Computed values

Calculations on MgScIr4Ga2 (P4/mmm) with r2SCAN+SOC yield a density of states within about 0.4 eV of the Fermi energy of 0.200 states/eV per atom. With PET-OMat-S (machine-learned potential), we obtain for cobalt incorporated on the palladium sublattice in barium palladium phosphide Ba4PdP2 (I-42d, no. 122) (substituted fraction x = 1/4) a ΔE_sub of 2.9 eV. Calculations on a (100)-oriented slab of Ta3W2Mo intermetallic (roughly 8 angstroms thick, using the ordered phase's crystallographic axes) with MS0 yield a density of states within about 0.2 eV of the Fermi energy of 0.883 states/eV per atom. Calculations on silver incorporated on the rhodium sublattice in La2Rh3Ni intermetallic (R-3m, no. 166) (substituted fraction x = 1/12) with DFT-HSE06 yield a ΔE_sub of 1.3 eV. With DFT-r2SCAN, we obtain for neutral carbon in an interstitial position in Ba8SrPt4 intermetallic (P-1, no. 2) (26-atom supercell, referenced to the pure elements) a ΔE_f of 1.9 eV. With HISS, we obtain for the (11-20) surface plane of Zr2Pd3NiAl2 intermetallic (P3m1, no. 156) (10.5-Å-thick slab) a density of states within about 0.2 eV of the Fermi energy of 0.426 states/eV per atom. With BEEF-vdW, we obtain for the Pb3CdSeTe3 (010) surface (Cm, no. 8) (11.0-Å-thick slab) an ionization potential (IP) of 4.8 eV. Calculations on Ta4Co3IrGe4 (Pm) with DFT-r2SCAN yield a heat of formation of -0.4 eV atom⁻¹. Calculations on Hf2Ti2Se5Te3 (Pm, no. 6) with rVV10 yield a mean atomic volume of 26 Å³/atom. Calculations on rhodium incorporated on the tellurium sublattice (3-fold site) in GeAs2Te4 (R-3m, no. 166) (substituted fraction x = 1/16) with r2SCAN+rVV10 yield a calculated energy separation between the highest filled and lowest empty states of 0.000 eV. With DFT-HSE06, we obtain for the (001) surface of VMo2 (C2/m) (8.7 Å film) an electron work function of 4.6 eV. Calculations on a neutral missing selenium atom (4-fold site) in cobalt selenide Co9Se8 (I4/mmm, no. 139) (34-site supercell) with DFT-PBEsol yield a density of states within about 0.4 eV of the Fermi energy of 0.755 states/eV per atom, a spin polarisation in the vicinity of the Fermi level of -16.03 %, a M_tot per cell of 4.661 μB and a largest local magnetic moment (spin contribution) of 1.399 μB. Calculations on the magnesium mercury manganese telluride MgHg2MnTe4 (P-4m2, no. 115) with PBEsol+DMFT yield a calculated electronic band gap of 0.7 eV. Calculations on Ti6MoFe intermetallic (I4/mmm, no. 139) with DFT-HSE06 yield a density of states within about 0.4 eV of the Fermi energy of 0.888 states/eV per atom. With WC, we obtain for the (110) surface plane of titanium ruthenium cobalt germanide TiRuCoGe (F-43m, no. 216) (8.4-Å-thick slab) (remark: doubtful: it includes the strain energy of another functional's geometry) a surface energy γ of 1.8 J/m². Calculations on Mg3TiRh4 (R-3m) with DFT-r2SCAN yield an a-axis lattice constant of 4.365 angstrom and a c lattice constant of 21.25 angstrom. With DFT-HSE06, we obtain for Cs2NH5 (Cm) a heat of formation of -0.3 eV atom⁻¹. Calculations on the (110) surface plane of Ta8Cr intermetallic (I4/mmm, no. 139) (13.8-Å-thick slab) with r2SCAN+rVV10 yield a density of states within about 0.2 eV of the Fermi energy of 1.232 states/eV per atom. With r2SCAN-L, we obtain for germanium incorporated on the titanium sublattice in cubic TiC (substituted fraction x = 1/16) a ΔE_sub of 6.1 eV. Calculations on a neutral missing aluminum atom (site 4 of 4) in InAlPSb (P1, no. 1) (32-site supercell) with DFT-HSE06 yield a calculated largest E_g near the Fermi energy of 0.719 eV and a calculated energy separation between the highest filled and lowest empty states of 0.000 eV. With MACE-MPA-0 (machine-learned potential), we obtain for gold incorporated on the silver sublattice (site 1 of 3) in Ag5In3 intermetallic (Cmmm, no. 65) (substituted fraction x = 1/20) a ΔE_sub of -0.2 eV. Calculations on melilite-type Ba2CuGe2O7 with DFT-r2SCAN yield a heat of formation of -2.2 eV atom⁻¹. Calculations on indium incorporated on the silver sublattice in Mg4La5Ag intermetallic (P4/mmm, no. 123) (substituted fraction x = 1/4) with DFT-r2SCAN yield a ΔE_sub of -0.7 eV. Calculations on the (110) surface plane of Mg2PtSn intermetallic (P4/mmm, no. 123) (4.4-Å-thick slab) with DFT-HSE06 yield an electron work function of 3.9 eV. With r2SCAN+SOC, we obtain for bromine incorporated on the sulfur sublattice in silver copper titanium sulfide AgCu2TiS4 (I-42m, no. 121) (substituted fraction x = 1/16) a density of states within about 0.4 eV of the Fermi energy of 0.603 states/eV per atom. Calculations on germanium incorporated on the boron sublattice in In4GaBAs6 (P1, no. 1) (substituted fraction x = 1/4) with DFT-r2SCAN (remark: doubtful) yield a ΔE_sub of -1.6 eV. Calculations on boron incorporated on the carbon sublattice (next to 2 Ti and 4 Zr) in zirconium titanium carbide ZrTi2C3 (I4/mmm, no. 139) (substituted fraction x = 1/15) with r2SCAN+SOC yield a ΔE_sub of 1.5 eV. With MS-B86bl, we obtain for Ti3S2SeTe3 (R3, no. 146) a density of states within about 0.4 eV of the Fermi energy of 0.458 states/eV per atom. With optB86b-vdW, we obtain for a nanosheet of tungsten molybdenum rhenium selenide WMo2ReSe8 (Pm, no. 6) (2L) a calculated electronic band gap of 0.0 eV. With MS0, we obtain for a sheet of Ga2TeSe (C2/m) (1 layer) an average electron effective mass of 0.20 m_e. With DFT-HSE06, we obtain for the Sr2ScO3F (100) surface (P4/nmm, no. 129) (10.1-Å-thick slab) an ionization potential (IP) of 4.8 eV. With DFT (LDA), we obtain for the (10-11) surface plane of aluminum boride AlB2 (P6/mmm, no. 191) (14.2-Å-thick slab) a density of states within about 0.2 eV of the Fermi energy of 0.088 states/eV per atom.